Calculated properties

Q: What does r2SCAN meta-GGA give for TbCo4B4 (space group P42/nmc)?
A: The single-crystal elastic constant C11 is 427 GPa, the single-crystal elastic constant C12 is 160 GPa, the single-crystal elastic constant C13 is 116 GPa, the single-crystal elastic constant C33 is 482 GPa, the single-crystal elastic constant C44 is 76.7 GPa and the single-crystal elastic constant C66 is 153 GPa.

Task: estimate the r2SCAN meta-GGA result for Pt3As2 (space group C2/c, No. 15).
Answer: CIELAB lightness 79, CIELAB a* 1, b* (CIELAB color) 1 and C* 2